First-principles data

- elemental ruthenium (Ru) (space group P6₃/mmc, hexagonal): PBEsol + transition-state theory with r2SCAN vibrations (remark: the same calculation in r2SCAN missed its lab check on diffusion in compounds, but not in pure metals) Arrhenius activation energy at 300 °C of the net-transport (not tracer) diffusivity of Ru (along c) 5.57 eV, log10 of the net-transport (not tracer) diffusivity of Ru in cm²/s at 100 °C (along c) -74.8, log10 of the net-transport (not tracer) diffusivity of Ru in cm²/s at 300 °C (along c) -48.5, log10 of the net-transport (not tracer) diffusivity of Ru in cm²/s at 400 °C (along c) -41.2